Simulation summary

Q: What does rVV10 give for Ge3 Pb3 Sn2 (space group P3m1, trigonal) (remark: doubtful: it includes the strain energy of another functional's geometry)?
A: The formation enthalpy is 0.26 eV/atom.